Simulation summary

HfTeH2 (space group R3m) by hybrid DFT (HSE06) -> formation enthalpy -0.61 eV/atom
trigonal barium silicide (space group P-3m1, trigonal) by DFT (r2SCAN) -> formation enthalpy -0.42 eV/atom [experimental value: BaSi2 (Pnma): formation enthalpy = -36.6 kcal/mol, or -0.529 eV/atom (298 K)]
CrRh (space group Cmmm, orthorhombic) by mBEEF (remark: doubtful: it includes the strain energy of another functional's geometry) -> formation enthalpy 0.08 eV/atom
ordered In1.5Ga0.5Te5 (space group Cm, monoclinic) by DFT (LDA) (remark: doubtful: it includes the strain energy of another functional's geometry) -> formation enthalpy -0.16 eV/atom
LaPSc (space group I4/mmm, tetragonal) by DFT (r2SCAN) -> formation enthalpy -1.18 eV/atom
Ti4H3F5 (space group P-43m) by DFT (r2SCAN) (remark: doubtful: it includes the strain energy of another functional's geometry) -> formation enthalpy -1.78 eV/atom
Hf4Zr8Ag3Au (space group I4/mmm) by SCAN+rVV10 (remark: doubtful: it includes the strain energy of another functional's geometry) -> formation enthalpy -0.19 eV/atom
HfZrMo4O16 (space group Pm) by TM (remark: doubtful: it includes the strain energy of another functional's geometry) -> formation enthalpy -2.34 eV/atom
BaSrGe3 (space group Cmcm) by hybrid DFT (HSE06) (remark: doubtful: it includes the strain energy of another functional's geometry) -> formation enthalpy -0.54 eV/atom
Ga3PAs2 (space group C2221) by hybrid DFT (HSE06) -> formation enthalpy -0.48 eV/atom
In2Mg5Rh (space group Amm2, orthorhombic) by DFT (r2SCAN) -> formation enthalpy -0.23 eV/atom
Al2Cu4Ni (space group R3m, rhombohedral) by DFT (LDA) (remark: doubtful: it includes the strain energy of another functional's geometry) -> formation enthalpy -0.07 eV/atom
BrCdF2Tl (space group P4mm, tetragonal), sheet, 1 layer by rev-vdW-DF2 -> formation enthalpy -1.53 eV/atom
SrCa5Zn6 (space group Cmmm) by PET-OMat-S (machine-learned potential) -> formation enthalpy -0.23 eV/atom
Hf3Se6SnTe2 (space group Cm, monoclinic) by r²SCAN+D3(BJ) -> formation enthalpy -1.12 eV/atom
MgNi5Te6 (space group P-31m) by DFT (PBEsol) -> formation enthalpy -0.22 eV/atom
Cu4Ni5 (space group I4/mmm, tetragonal) by MACE-MPA-0 (machine-learned potential) -> formation enthalpy 0.03 eV/atom
ordered Ba0.5Sr0.5PtAl6 (space group I4/mmm, tetragonal) by OFR2 (remark: doubtful: it includes the strain energy of another functional's geometry) -> formation enthalpy -0.53 eV/atom
C2Cu3GaLa2Os4 (space group I4mm, tetragonal) by DFT (r2SCAN) -> formation enthalpy -0.14 eV/atom
Co3Fe5 (space group I4/mmm, tetragonal) by DFT (PBEsol) -> formation enthalpy -0.03 eV/atom
Ag2SrTe2 (space group C2/c, monoclinic) by hybrid DFT (HSE06) -> formation enthalpy -0.83 eV/atom
Al2LuRu4Sc5 (space group I4/mmm, tetragonal) by DFT (PBEsol) -> formation enthalpy -0.54 eV/atom
ordered Cd0.5Hg0.5S0.25Te0.75 (space group Cm, monoclinic) by PET-OMAD-S (machine-learned potential) -> formation enthalpy -0.26 eV/atom
ScZn2Ga2 (space group I4/mmm) by DFT (r2SCAN) -> formation enthalpy -0.38 eV/atom
Br4O2PuRb2 (space group C2/m, monoclinic) by DFT (r2SCAN) (remark: doubtful: it includes the strain energy of another functional's geometry) -> formation enthalpy -2.13 eV/atom
Hf2Rh2In (space group P4/mbm) by DFT (r2SCAN) -> formation enthalpy -0.78 eV/atom
TiAuCu2 (space group Fm-3m) by DFT (LDA) (remark: doubtful: it includes the strain energy of another functional's geometry) -> formation enthalpy -0.22 eV/atom
Sc3Pt2 (space group P-3m1) by WC (remark: doubtful: it includes the strain energy of another functional's geometry) -> formation enthalpy -1.06 eV/atom
BrCl4HfITl2 (space group Cm, monoclinic) by WC (remark: doubtful: it includes the strain energy of another functional's geometry) -> formation enthalpy -1.41 eV/atom
CaMgNi3O8 (space group Cm) by DFT (PBEsol) -> formation enthalpy -1.47 eV/atom
ordered Sr0.5Ca0.5CrO4 (space group C2/m, monoclinic) by hybrid DFT (HSE06) -> formation enthalpy -2.17 eV/atom
HgKS (space group C2/m, monoclinic) by DFT (r2SCAN) -> formation enthalpy -0.78 eV/atom